Calculated properties

Task: estimate the DD-PBE0 on HSE06 geometries result for the hydrogen interstitial in rutile TiO$_{2}$ (charge 0, spin 1/2, about C1 symmetry).
Answer: total spin population on the H atoms 0.00 electrons, total spin population on the O atoms 0.04 electrons and total spin population on the Ti atoms 0.96 electrons

Q: What does DD-PBE0 on HSE06 geometries give for a palladium substitutional paired with the hydrogen interstitial in diamond cubic Si (charge 0, spin 1/2, about C1 symmetry)?
A: The total spin population on the H atoms is 0.02 electrons, the total spin population on the Pd atoms is 0.17 electrons and the total spin population on the Si atoms is 0.80 electrons.